Computed values

## amorphous In-Ga-O with In:Ga = 1:1, O atom (bonded to 4 Ga; 3.18 Å from the defect) at an O vacancy (charge +2; the missing O was bonded to 1 In and 2 Ga; nearest metals In at 2.4 Å, Ga at 2.9 Å, In at 3.3 Å, Ga at 3.4 Å and Ga at 3.5 Å)
HSE06 on r2SCAN geometries results
remark: such values missed their lab check; a learned potential made the glass; includes a lasting rearrangement of the glass
¹⁷O NMR quadrupolar coupling parameter C_Q: -3.91 MHz

## amorphous Ga-Zn-O with Ga:Zn = 2:1, O atom (bonded to 2 Ga and 1 Zn; 3.37 Å from the defect) at interstitial H (charge -1; as a hydroxyl; nearest metals Ga at 2.5 Å, Zn at 2.6 Å, Ga at 2.7 Å, Zn at 2.7 Å and Zn at 2.9 Å)
LAK on r2SCAN geometries results
remark: such values missed their lab check; a learned potential made the glass; metals trap two of the electrons; includes a lasting rearrangement of the glass
¹⁷O NMR quadrupolar coupling parameter C_Q: 4.23 MHz

## amorphous In-Ga-Zn oxide (In:Ga:Zn = 1:1:2), O atom (bonded to 1 In and 2 Zn; to 1 In and 3 Zn without the defect; 1.52 Å from the defect) at interstitial H (charge +1; as a hydroxyl; nearest metals Zn at 2.4 Å, Zn at 2.4 Å, Zn at 2.5 Å, In at 2.7 Å and Zn at 2.8 Å)
DFT (r2SCAN) results
remark: such values missed their lab check; a learned potential made the glass; includes a lasting rearrangement of the glass
¹⁷O NMR quadrupolar coupling parameter C_Q: 2.77 MHz
ηQ: 0.68

## amorphous oxide with a metal composition of In:Ga:Zn = 1:2:1, O atom (bonded to 2 In and 2 Ga; 3.17 Å from the defect) at interstitial H (charge -1; as H on metal; nearest metals Ga at 1.7 Å, In at 2.1 Å, Zn at 3.5 Å, Ga at 3.6 Å and Ga at 3.8 Å)
HSE06 on r2SCAN geometries results
remark: such values missed their lab check; a learned potential made the glass; usually not the lowest form at this charge; includes a lasting rearrangement of the glass
¹⁷O NMR quadrupolar coupling parameter C_Q: -1.93 MHz

## amorphous Ga-Zn oxide (Ga:Zn = 1:5), O atom (bonded to 1 Ga and 3 Zn; 3.50 Å from the defect) at interstitial H (charge -1; as a hydroxyl; nearest metals Zn at 2.5 Å, Zn at 2.5 Å, Zn at 2.8 Å, Zn at 2.9 Å and Ga at 3.0 Å)
LAK on r2SCAN geometries results
remark: such values missed their lab check; a learned potential made the glass; metals trap two of the electrons, and in HSE06 such forms are almost never as stable as charge +1; includes a lasting rearrangement of the glass
¹⁷O NMR quadrupolar coupling parameter C_Q: 2.94 MHz

## amorphous oxide with a metal composition of In:Ga:Zn = 3:2:1, O atom (bonded to 3 In and 1 Zn; 3.43 Å from the defect) at an O vacancy (charge 0; the missing O was bonded to 4 In; nearest metals In at 1.7 Å, In at 2.1 Å, In at 2.1 Å, In at 2.3 Å and Ga at 3.3 Å)
HSE06 on r2SCAN geometries results
remark: such values missed their lab check; a learned potential made the glass
¹⁷O NMR quadrupolar coupling parameter C_Q: 1.18 MHz

## amorphous In-Ga-O with In:Ga = 3:1, O atom (bonded to 3 In at 2.08 to 2.26 Å), pristine structure from quench run 8
DFT (r2SCAN) results
remark: such values missed their lab check; a learned potential made the glass
¹⁷O NMR quadrupolar coupling parameter C_Q: 4.54 MHz
ηQ: 0.66

## amorphous In-Ga-O with In:Ga = 1:5, O atom (bonded to 1 In and 2 Ga; 3.15 Å from the defect) at an O vacancy holding one H (charge +1; as H on metal; the missing O was bonded to 1 In and 2 Ga; nearest metals Ga at 1.9 Å, Ga at 2.1 Å, In at 2.2 Å, Ga at 3.6 Å and Ga at 3.6 Å)
HSE06 on r2SCAN geometries results
remark: such values missed their lab check; a learned potential made the glass; the sign means little, as η is near 1
¹⁷O NMR quadrupolar coupling parameter C_Q: 5.68 MHz

## amorphous oxide with a metal composition of In:Ga:Zn = 1:3:6, O atom (bonded to 1 Ga and 3 Zn; 3.96 Å from the defect) at an O vacancy holding one H (charge +1; as H on metal; the missing O was bonded to 1 Ga and 3 Zn; nearest metals Ga at 1.7 Å, Zn at 2.0 Å, Zn at 2.1 Å, Zn at 2.6 Å and Zn at 3.4 Å)
HSE06 on r2SCAN geometries results
remark: such values missed their lab check; a learned potential made the glass; the sign means little, as η is near 1
¹⁷O NMR quadrupolar coupling parameter C_Q: -2.84 MHz

## amorphous oxide with a metal composition of In:Ga:Zn = 1:4:1, O atom (bonded to 2 Ga and 1 Zn; 3.25 Å from the defect) at an O vacancy (charge +2; the missing O was bonded to 3 Ga; nearest metals Ga at 1.7 Å, Ga at 2.3 Å, Ga at 2.3 Å, Ga at 3.4 Å and Ga at 3.6 Å)
DFT (r2SCAN) results
remark: such values missed their lab check; a learned potential made the glass
¹⁷O NMR quadrupolar coupling parameter C_Q: -4.89 MHz
ηQ: 0.72

## amorphous In-Zn-O with In:Zn = 1:5, O atom (bonded to 1 In and 3 Zn; 2.76 Å from the defect) at two interstitial H from a split H2 (charge 0; as one H on metal and a hydroxyl; the metals nearest to either H are Zn at 1.6 Å, Zn at 2.4 Å, Zn at 2.5 Å, In at 2.6 Å and In at 2.7 Å)
DFT (r2SCAN) results
remark: such values missed their lab check; a learned potential made the glass; includes a lasting rearrangement of the glass
¹⁷O NMR quadrupolar coupling parameter C_Q: 2.52 MHz
ηQ: 0.64

## amorphous oxide with a metal composition of In:Ga:Zn = 10:1:1, O atom (bonded to 1 In, 1 Ga and 1 Zn at 1.83 to 2.13 Å), pristine structure from quench run 7
DFT (r2SCAN) results
remark: such values missed their lab check; a learned potential made the glass; the sign means little, as η is near 1
¹⁷O NMR quadrupolar coupling parameter C_Q: -4.38 MHz
ηQ: 0.91

## amorphous Ga-Zn-O with Ga:Zn = 5:1, O atom (bonded to 2 Ga and 1 Zn; 2.44 Å from the defect) at an O vacancy (charge +2; the missing O was bonded to 3 Ga; nearest metals Ga at 1.7 Å, Ga at 2.4 Å, Ga at 2.7 Å, Ga at 2.9 Å and Ga at 3.2 Å)
LAK on r2SCAN geometries results
remark: such values missed their lab check; a learned potential made the glass
¹⁷O NMR quadrupolar coupling parameter C_Q: 6.05 MHz

## amorphous In-Ga-O with In:Ga = 1:2, O atom (bonded to 3 Ga; to 1 In and 2 Ga without the defect; 3.00 Å from the defect) at an O vacancy (charge 0; the missing O was bonded to 3 Ga; nearest metals Ga at 1.5 Å, Ga at 1.5 Å, Ga at 2.4 Å, Ga at 3.0 Å and Ga at 3.0 Å)
LAK on r2SCAN geometries results
remark: such values missed their lab check; a learned potential made the glass
¹⁷O NMR quadrupolar coupling parameter C_Q: -5.14 MHz

## amorphous In-Zn-O with In:Zn = 1:2, O atom (bonded to 3 In and 1 Zn; 3.21 Å from the defect) at an O vacancy with two H 4.1 and 4.2 Å away (charge 0; as two H on metals; the missing O was bonded to 4 In; the metals nearest to the vacant site are In at 2.3 Å, In at 2.6 Å, In at 2.6 Å, In at 2.8 Å and Zn at 3.0 Å)
HSE06 on r2SCAN geometries results
remark: such values missed their lab check; a learned potential made the glass
¹⁷O NMR quadrupolar coupling parameter C_Q: 2.64 MHz

## amorphous oxide with a metal composition of In:Ga:Zn = 2:1:2, O atom (bonded to 2 Ga and 2 Zn at 1.88 to 2.20 Å), pristine structure from quench run 7
DFT (r2SCAN) results
remark: such values missed their lab check; a learned potential made the glass
¹⁷O NMR quadrupolar coupling parameter C_Q: -4.20 MHz
ηQ: 0.43

## amorphous In-Ga-Zn oxide (In:Ga:Zn = 2:1:1), O atom (bonded to 3 In and 1 Ga; 2.63 Å from the defect) at an O vacancy (charge +2; the missing O was bonded to 3 In and 1 Ga; nearest metals In at 2.2 Å, In at 2.3 Å, Ga at 2.4 Å, In at 2.5 Å and In at 3.3 Å)
DFT (r2SCAN) results
remark: such values missed their lab check; a learned potential made the glass
¹⁷O NMR quadrupolar coupling parameter C_Q: -2.85 MHz
ηQ: 0.83

## amorphous Ga-Zn-O with Ga:Zn = 1:1, O atom (bonded to 2 Ga and 1 Zn at 1.83 to 2.03 Å) (the lower in coupling of 2 such), pristine structure from quench run 6
DFT (r2SCAN) results
remark: such values missed their lab check; a learned potential made the glass; the sign means little, as η is near 1
¹⁷O NMR quadrupolar coupling parameter C_Q: 4.58 MHz
ηQ: 0.94

## amorphous In-Ga-O with In:Ga = 2:1, O atom (bonded to 1 In and 2 Ga; 3.73 Å from the defect) at interstitial H (charge +1; as a hydroxyl; nearest metals In at 2.3 Å, In at 2.6 Å, In at 2.7 Å, In at 2.7 Å and Ga at 3.0 Å)
HSE06 on r2SCAN geometries results
remark: such values missed their lab check; a learned potential made the glass
¹⁷O NMR quadrupolar coupling parameter C_Q: 5.40 MHz

## amorphous In-Zn-O with In:Zn = 1:1, O atom (bonded to 4 In; 3.80 Å from the defect) at interstitial H (charge +1; as a hydroxyl; nearest metals Zn at 2.5 Å, Zn at 2.5 Å, In at 2.7 Å, In at 3.0 Å and In at 3.0 Å)
LAK on r2SCAN geometries results
remark: such values missed their lab check; a learned potential made the glass
¹⁷O NMR quadrupolar coupling parameter C_Q: -3.25 MHz

## amorphous Ga-Zn-O with Ga:Zn = 1:2, O atom (bonded to 1 Ga and 2 Zn at 1.81 to 1.98 Å) (the higher in coupling of 2 such), pristine structure from quench run 4
DFT (r2SCAN) results
remark: such values missed their lab check; a learned potential made the glass
¹⁷O NMR quadrupolar coupling parameter C_Q: 5.17 MHz
ηQ: 0.66

## amorphous In-Zn oxide (In:Zn = 2:1), O atom (bonded to 3 In and 1 Zn at 2.09 to 2.21 Å), defect-free, quenched sample 5
HSE06 on r2SCAN geometries results
remark: such values missed their lab check; a learned potential made the glass
¹⁷O NMR quadrupolar coupling parameter C_Q: 2.66 MHz

## amorphous oxide with a metal composition of In:Ga:Zn = 3:1:1, O atom (bonded to 1 In, 2 Ga and 1 Zn; 3.68 Å from the defect) at an O vacancy with one H 3.6 Å away (charge -1; as H on metal; the missing O was bonded to 2 In and 1 Zn; the metals nearest to the vacant site are In at 1.6 Å, In at 2.1 Å, In at 2.2 Å, Zn at 2.6 Å and Zn at 3.1 Å)
LAK on r2SCAN geometries results
remark: such values missed their lab check; a learned potential made the glass; it may ionize in a larger cell; metals trap two of the electrons, and in HSE06 such forms are almost never as stable as charge +1
¹⁷O NMR quadrupolar coupling parameter C_Q: -2.37 MHz

## amorphous oxide with a metal composition of In:Ga:Zn = 1:1:4, O atom (bonded to 2 Ga and 2 Zn; to 2 Ga and 1 Zn without the defect; 3.18 Å from the defect) at an O vacancy (charge 0; the missing O was bonded to 4 Zn; nearest metals Zn at 1.6 Å, Zn at 1.7 Å, Zn at 1.8 Å, Zn at 1.8 Å and Ga at 3.5 Å)
DFT (r2SCAN) results
remark: such values missed their lab check; a learned potential made the glass
¹⁷O NMR quadrupolar coupling parameter C_Q: 4.20 MHz
ηQ: 0.56

## amorphous oxide with a metal composition of In:Ga:Zn = 5:1:6, O atom (bonded to 3 In and 1 Ga at 2.09 to 2.23 Å), pristine structure from quench run 6
DFT (r2SCAN) results
remark: such values missed their lab check; a learned potential made the glass
¹⁷O NMR quadrupolar coupling parameter C_Q: -2.09 MHz
ηQ: 0.21

## amorphous In-Ga-Zn oxide (In:Ga:Zn = 2:3:1), O atom (bonded to 2 In and 2 Ga; to 1 In and 2 Ga without the defect; 3.68 Å from the defect) at an O vacancy (charge +2; the missing O was bonded to 2 Ga and 1 Zn; nearest metals Ga at 2.0 Å, Zn at 2.1 Å, Zn at 2.7 Å, Ga at 3.2 Å and Ga at 3.2 Å)
LAK on r2SCAN geometries results
remark: such values missed their lab check; a learned potential made the glass; includes a lasting rearrangement of the glass
¹⁷O NMR quadrupolar coupling parameter C_Q: -2.89 MHz

## amorphous In-Zn-O with In:Zn = 5:1, O atom (bonded to 3 In and 1 Zn at 2.11 to 2.31 Å), pristine structure from quench run 5
HSE06 on r2SCAN geometries results
remark: such values missed their lab check; a learned potential made the glass
¹⁷O NMR quadrupolar coupling parameter C_Q: 3.53 MHz

## amorphous In-Zn-O with In:Zn = 1:3, O atom (bonded to 4 Zn; 2.77 Å from the defect) at interstitial H (charge -1; as H on metal; nearest metals Zn at 1.6 Å, Zn at 1.7 Å, Zn at 2.8 Å, Zn at 3.1 Å and Zn at 3.2 Å)
LAK on r2SCAN geometries results
remark: such values missed their lab check; a learned potential made the glass; usually not the lowest form at this charge; includes a lasting rearrangement of the glass
¹⁷O NMR quadrupolar coupling parameter C_Q: 1.80 MHz

## amorphous oxide with a metal composition of In:Ga:Zn = 2:1:3, O atom (bonded to 1 In, 1 Ga and 2 Zn; 3.15 Å from the defect) at an O vacancy holding one H (charge -1; as H on metal; the missing O was bonded to 2 In and 1 Ga; nearest metals In at 1.9 Å, Ga at 1.9 Å, In at 2.4 Å, Zn at 2.6 Å and Zn at 3.3 Å)
LAK on r2SCAN geometries results
remark: such values missed their lab check; a learned potential made the glass; it may ionize in a larger cell; metals trap two of the electrons, and in HSE06 such forms are almost never as stable as charge +1
¹⁷O NMR quadrupolar coupling parameter C_Q: -2.76 MHz

## amorphous In-Ga-Zn oxide (In:Ga:Zn = 4:1:1), O atom (bonded to 3 In and 2 Zn; 3.55 Å from the defect) at interstitial H (charge +1; as a hydroxyl; nearest metals Ga at 2.6 Å, In at 2.6 Å, In at 2.8 Å, In at 3.0 Å and In at 3.3 Å)
DFT (r2SCAN) results
remark: such values missed their lab check; a learned potential made the glass; the structure isn't a minimum in HSE06; includes a lasting rearrangement of the glass
¹⁷O NMR quadrupolar coupling parameter C_Q: 2.47 MHz
ηQ: 0.88